ScNi [Pm-3m] by r2SCAN meta-GGA => bare conduction-electron plasma energy E_p 6.59 eV, lowest-energy plasmon 13.39 eV, Q_LSP (−ε′/ε″) at 633 nm 0.15, opaque-surface solar absorptance α_sol 41 %, light transmittance τ_v of a 10 nm layer 50 %, average interband ε₂ between 800 and 2500 nm 11
Ti5Si [P-62m] by r2SCAN meta-GGA => bare conduction-electron plasma energy E_p 2.70 eV, unscreened plasma energy (minimum over polarisation directions) 2.45 eV, lowest-energy plasmon 17.47 eV, opaque-surface solar absorptance α_sol 40 %, light transmittance τ_v of a 10 nm layer 18 %, bandwidth of hyperbolic dispersion 0.00 eV
BaCu2Zn [Pmmn] by r2SCAN meta-GGA => bare conduction-electron plasma energy E_p 4.41 eV, unscreened plasma energy (minimum over polarisation directions) 1.95 eV, lowest-energy plasmon 8.69 eV, Q_LSP (−ε′/ε″) at 633 nm 0.75, opaque-surface solar absorptance α_sol 34 %, light transmittance τ_v of a 10 nm layer 38 %
Sc3ZrRh4 [R-3m] by r2SCAN meta-GGA => bare conduction-electron plasma energy E_p 4.95 eV, unscreened plasma energy (minimum over polarisation directions) 4.88 eV, lowest-energy plasmon 11.13 eV, Q_LSP (−ε′/ε″) at 633 nm 0.29, opaque-surface solar absorptance α_sol 44 %, light transmittance τ_v of a 10 nm layer 42 %
Sc3Ru3Ge2As [P-62m] by r2SCAN meta-GGA => bare conduction-electron plasma energy E_p 4.01 eV, unscreened plasma energy (minimum over polarisation directions) 1.17 eV, lowest-energy plasmon 18.92 eV, opaque-surface solar absorptance α_sol 47 %, light transmittance τ_v of a 10 nm layer 24 %, bandwidth of hyperbolic dispersion 1.06 eV
CuGaAl [P4/nmm] by r2SCAN meta-GGA => bare conduction-electron plasma energy E_p 8.02 eV, unscreened plasma energy (minimum over polarisation directions) 7.68 eV, lowest-energy plasmon 14.97 eV, Q_LSP (−ε′/ε″) at 633 nm 0.02, opaque-surface solar absorptance α_sol 27 %, light transmittance τ_v of a 10 nm layer 22 %
Y5NS4 [I4/mmm] by r2SCAN meta-GGA => bare conduction-electron plasma energy E_p 5.08 eV, unscreened plasma energy (minimum over polarisation directions) 3.80 eV, lowest-energy plasmon 2.68 eV, width Δ(ħω) of the transparency band above the plasmon 0.20 eV, Q_LSP (−ε′/ε″) at 633 nm 1.6, opaque-surface solar absorptance α_sol 35 %
La2Ir4AgGe3 [P-4m2] by r2SCAN meta-GGA => bare conduction-electron plasma energy E_p 3.26 eV, unscreened plasma energy (minimum over polarisation directions) 2.41 eV, lowest-energy plasmon 14.44 eV, opaque-surface solar absorptance α_sol 46 %, light transmittance τ_v of a 10 nm layer 25 %, bandwidth of hyperbolic dispersion 0.00 eV
Pd8Si2Bi [C2/m] by r2SCAN meta-GGA => bare conduction-electron plasma energy E_p 4.85 eV, unscreened plasma energy (minimum over polarisation directions) 4.13 eV, Q_LSP (−ε′/ε″) at 633 nm 0.26, opaque-surface solar absorptance α_sol 37 %, light transmittance τ_v of a 10 nm layer 27 %, bandwidth of hyperbolic dispersion 0.00 eV
BaSr2Au6 [P6/mmm] by r2SCAN meta-GGA => bare conduction-electron plasma energy E_p 4.73 eV, unscreened plasma energy (minimum over polarisation directions) 3.67 eV, lowest-energy plasmon 7.65 eV, Q_LSP (−ε′/ε″) at 633 nm 0.12, opaque-surface solar absorptance α_sol 48 %, light transmittance τ_v of a 10 nm layer 41 %
HfZrS [P3m1] by r2SCAN meta-GGA => bare conduction-electron plasma energy E_p 3.25 eV, unscreened plasma energy (minimum over polarisation directions) 2.76 eV, lowest-energy plasmon 15.79 eV, opaque-surface solar absorptance α_sol 47 %, light transmittance τ_v of a 10 nm layer 22 %, bandwidth of hyperbolic dispersion 0.00 eV
MgPd7Si2 [I4/mmm] by r2SCAN meta-GGA => bare conduction-electron plasma energy E_p 4.21 eV, lowest-energy plasmon 15.59 eV, Q_LSP (−ε′/ε″) at 633 nm 0.34, opaque-surface solar absorptance α_sol 37 %, light transmittance τ_v of a 10 nm layer 25 %, bandwidth of hyperbolic dispersion 0.00 eV
La2Pd4AgZn3 [P-4m2] by r2SCAN meta-GGA => bare conduction-electron plasma energy E_p 4.24 eV, unscreened plasma energy (minimum over polarisation directions) 4.15 eV, lowest-energy plasmon 10.18 eV, Q_LSP (−ε′/ε″) at 633 nm 0.65, opaque-surface solar absorptance α_sol 37 %, light transmittance τ_v of a 10 nm layer 36 %
Sc3Cu8 [C2/m] by r2SCAN meta-GGA => bare conduction-electron plasma energy E_p 4.02 eV, unscreened plasma energy (minimum over polarisation directions) 2.89 eV, lowest-energy plasmon 12.79 eV, Q_LSP (−ε′/ε″) at 633 nm 0.21, opaque-surface solar absorptance α_sol 42 %, light transmittance τ_v of a 10 nm layer 33 %
HfIr2Cu [P4/mmm] by r2SCAN meta-GGA => bare conduction-electron plasma energy E_p 4.54 eV, unscreened plasma energy (minimum over polarisation directions) 3.34 eV, lowest-energy plasmon 9.91 eV, opaque-surface solar absorptance α_sol 42 %, light transmittance τ_v of a 10 nm layer 15 %, bandwidth of hyperbolic dispersion 0.00 eV
Ca4RhAu3 [R-3m] by r2SCAN meta-GGA => bare conduction-electron plasma energy E_p 5.61 eV, unscreened plasma energy (minimum over polarisation directions) 5.49 eV, lowest-energy plasmon 10.83 eV, Q_LSP (−ε′/ε″) at 633 nm 1.1, opaque-surface solar absorptance α_sol 32 %, light transmittance τ_v of a 10 nm layer 40 %
MnRh3Al2 [P-3m1] by r2SCAN meta-GGA => bare conduction-electron plasma energy E_p 4.50 eV, unscreened plasma energy (minimum over polarisation directions) 4.12 eV, lowest-energy plasmon 19.59 eV, opaque-surface solar absorptance α_sol 47 %, light transmittance τ_v of a 10 nm layer 25 %, bandwidth of hyperbolic dispersion 0.00 eV
BaCaPd [Pmma] by r2SCAN+rVV10 => bare conduction-electron plasma energy E_p 2.00 eV, unscreened plasma energy (minimum over polarisation directions) 1.89 eV, lowest-energy plasmon 7.36 eV, Q_LSP (−ε′/ε″) at 633 nm 0.36, opaque-surface solar absorptance α_sol 44 %, light transmittance τ_v of a 10 nm layer 42 %
Nb2AlB6 [P6/mmm] by r2SCAN meta-GGA => bare conduction-electron plasma energy E_p 5.75 eV, unscreened plasma energy (minimum over polarisation directions) 5.37 eV, Q_LSP (−ε′/ε″) at 633 nm 0.08, opaque-surface solar absorptance α_sol 39 %, light transmittance τ_v of a 10 nm layer 21 %, bandwidth of hyperbolic dispersion 0.00 eV
triiron silicide (Fe3Si) [Fm-3m] by r2SCAN meta-GGA => bare conduction-electron plasma energy E_p 6.29 eV, lowest-energy plasmon 21.48 eV, opaque-surface solar absorptance α_sol 40 %, light transmittance τ_v of a 10 nm layer 15 %, average interband ε₂ between 800 and 2500 nm 10
TiRhPd2 [P4/mmm] by r2SCAN meta-GGA => bare conduction-electron plasma energy E_p 4.26 eV, unscreened plasma energy (minimum over polarisation directions) 3.99 eV, lowest-energy plasmon 9.06 eV, opaque-surface solar absorptance α_sol 36 %, light transmittance τ_v of a 10 nm layer 8 %, bandwidth of hyperbolic dispersion 0.00 eV
Hf3ZrIr12 [P4/mmm] by r2SCAN meta-GGA => bare conduction-electron plasma energy E_p 5.93 eV, unscreened plasma energy (minimum over polarisation directions) 5.75 eV, lowest-energy plasmon 14.04 eV, opaque-surface solar absorptance α_sol 40 %, light transmittance τ_v of a 10 nm layer 24 %, bandwidth of hyperbolic dispersion 0.00 eV
YPtP [P6_3/mmc] by r2SCAN meta-GGA => bare conduction-electron plasma energy E_p 3.94 eV, unscreened plasma energy (minimum over polarisation directions) 3.09 eV, lowest-energy plasmon 17.06 eV, opaque-surface solar absorptance α_sol 53 %, light transmittance τ_v of a 10 nm layer 47 %, bandwidth of hyperbolic dispersion 0.00 eV
LaPdAs2 [Cmcm] by r2SCAN meta-GGA => bare conduction-electron plasma energy E_p 4.64 eV, unscreened plasma energy (minimum over polarisation directions) 2.25 eV, lowest-energy plasmon 12.57 eV, opaque-surface solar absorptance α_sol 46 %, light transmittance τ_v of a 10 nm layer 29 %, bandwidth of hyperbolic dispersion 0.00 eV